Ti5Ru6In (Immm, orthorhombic); r2SCAN meta-GGA; avg. Bader charge (Ti) 1.46 e; avg. Bader charge (Ru) -1.27 e; avg. Bader charge (In) 0.35 e
Rh2PtB2 (Cc, monoclinic); r2SCAN meta-GGA; avg. Bader charge (Rh) -0.06 e; avg. Bader charge (Pt) -0.32 e; avg. Bader charge (B) 0.22 e
CaCm2S4 (I-42d, tetragonal); r2SCAN meta-GGA; avg. Bader charge (Ca) 1.52 e; average Bader charge of Cm 1.85 e; avg. Bader charge (S) -1.30 e
BaMgGe (P4/nmm, tetragonal); r2SCAN meta-GGA; avg. Bader charge (Ba) 1.14 e; avg. Bader charge (Mg) 1.47 e; avg. Bader charge (Ge) -2.61 e
WCoPt (Imm2, orthorhombic); r2SCAN meta-GGA; avg. Bader charge (W) 0.88 e; avg. Bader charge (Co) 0.01 e; avg. Bader charge (Pt) -0.90 e
Ti6Sb2N (P-3m1, trigonal); r2SCAN meta-GGA; avg. Bader charge (Ti) 0.89 e; avg. Bader charge (Sb) -1.69 e; avg. Bader charge (N) -1.94 e
C18H12BrN5O (P-1, triclinic); r2SCAN+rVV10; avg. Bader charge (C) 0.19 e; avg. Bader charge (H) 0.08 e; avg. Bader charge (O) -1.19 e; avg. Bader charge (N) -0.62 e; avg. Bader charge (Br) -0.08 e
C15H15N5O2 (P-1); r2SCAN+rVV10; avg. Bader charge (C) 0.13 e; avg. Bader charge (H) 0.09 e; avg. Bader charge (O) -0.50 e; avg. Bader charge (N) -0.44 e
Cs3Y2USe6 (C2/m); r2SCAN+rVV10; avg. Bader charge (Cs) 0.77 e; avg. Bader charge (Y) 1.97 e; avg. Bader charge (U) 1.85 e; avg. Bader charge (Se) -1.35 e
Y11Ni4Al9 (Cmmm, orthorhombic); r2SCAN meta-GGA; avg. Bader charge (Y) 1.43 e; avg. Bader charge (Ni) -1.61 e; avg. Bader charge (Al) -1.03 e
CuPSe3 (P4_2/mnm, tetragonal); r2SCAN meta-GGA; avg. Bader charge (Cu) 0.43 e; avg. Bader charge (P) 0.50 e; avg. Bader charge (Se) -0.31 e
C14H17N3 (P-1); r2SCAN+rVV10; avg. Bader charge (C) 0.23 e; avg. Bader charge (H) 0.04 e; avg. Bader charge (N) -1.32 e
Zr4C2As (Cmcm, orthorhombic); r2SCAN meta-GGA; avg. Bader charge (Zr) 1.55 e; avg. Bader charge (C) -2.20 e; avg. Bader charge (As) -1.78 e
Pt4Sb (Imma); r2SCAN meta-GGA; avg. Bader charge (Pt) -0.27 e; avg. Bader charge (Sb) 1.08 e
Mn4Zn5 (I4/mmm, tetragonal); r2SCAN meta-GGA; avg. Bader charge (Mn) 0.28 e; avg. Bader charge (Zn) -0.22 e
TlMn2SbCl8 (C2/m); r2SCAN+U+rVV10; avg. Bader charge (Tl) 0.78 e; avg. Bader charge (Mn) 1.42 e; avg. Bader charge (Sb) 1.72 e; avg. Bader charge (Cl) -0.67 e
Sr2AuZn4Al3 (P-4m2, tetragonal); r2SCAN meta-GGA; avg. Bader charge (Sr) 1.37 e; avg. Bader charge (Au) -1.09 e; avg. Bader charge (Zn) -0.80 e; avg. Bader charge (Al) 0.52 e
Ho3Tl5 (Cmcm, orthorhombic); r2SCAN meta-GGA; avg. Bader charge (Ho) 1.48 e; avg. Bader charge (Tl) -0.89 e
SrPd2Au10 (Fmmm, orthorhombic); r2SCAN meta-GGA; avg. Bader charge (Sr) 1.52 e; avg. Bader charge (Pd) -0.02 e; avg. Bader charge (Au) -0.15 e
CsRbAg2HfSe4 (P2); r2SCAN+rVV10; avg. Bader charge (Cs) 0.79 e; avg. Bader charge (Rb) 0.83 e; avg. Bader charge (Ag) 0.19 e; avg. Bader charge (Hf) 1.90 e; avg. Bader charge (Se) -0.98 e
Cd2Ru(CN)6 (P-31m); r2SCAN meta-GGA; avg. Bader charge (Cd) 1.39 e; avg. Bader charge (Ru) 1.11 e; avg. Bader charge (C) 0.88 e; avg. Bader charge (N) -1.53 e
YCuSi (I4_1md, tetragonal); r2SCAN meta-GGA; avg. Bader charge (Y) 1.74 e; avg. Bader charge (Cu) -0.84 e; avg. Bader charge (Si) -0.91 e
Li2SrPaF8 (I-4); r2SCAN meta-GGA; avg. Bader charge (Li) 0.92 e; avg. Bader charge (Sr) 1.73 e; avg. Bader charge (Pa) 2.96 e; avg. Bader charge (F) -0.82 e
Ti3Se2 (I4/mmm, tetragonal); r2SCAN+rVV10; avg. Bader charge (Ti) 0.79 e; avg. Bader charge (Se) -1.19 e
Ac3OsBr3 (P2_1/m, monoclinic); r2SCAN+rVV10; avg. Bader charge (Ac) 1.61 e; avg. Bader charge (Os) -2.42 e; avg. Bader charge (Br) -0.81 e
LiVSi2O6 (C2/c, monoclinic); r2SCAN+U; avg. Bader charge (Li) 0.92 e; avg. Bader charge (V) 2.01 e; avg. Bader charge (Si) 3.34 e; avg. Bader charge (O) -1.60 e
ZrTaMo (Imma, orthorhombic); r2SCAN meta-GGA; avg. Bader charge (Zr) 1.32 e; avg. Bader charge (Ta) -0.29 e; avg. Bader charge (Mo) -1.03 e
Sr3V(BO3)3 (R-3); r2SCAN+U; avg. Bader charge (Sr) 1.65 e; avg. Bader charge (V) 2.01 e; avg. Bader charge (B) 2.40 e; avg. Bader charge (O) -1.57 e
Sr2IrPd3Ge4 (P-4m2, tetragonal); r2SCAN meta-GGA; avg. Bader charge (Sr) 1.41 e; avg. Bader charge (Ir) -0.90 e; avg. Bader charge (Pd) -0.70 e; avg. Bader charge (Ge) 0.05 e
Cr2NiRh9 (P4/mmm, tetragonal); r2SCAN meta-GGA; avg. Bader charge (Cr) 1.03 e; avg. Bader charge (Ni) 0.25 e; avg. Bader charge (Rh) -0.26 e
Sc5GeTe5 (C2/m, monoclinic); r2SCAN+rVV10; avg. Bader charge (Sc) 1.62 e; avg. Bader charge (Ge) -1.92 e; avg. Bader charge (Te) -1.24 e
Na2CaGe6O14 (C2); r2SCAN meta-GGA; avg. Bader charge (Na) 0.90 e; avg. Bader charge (Ca) 1.66 e; avg. Bader charge (Ge) 2.49 e; avg. Bader charge (O) -1.31 e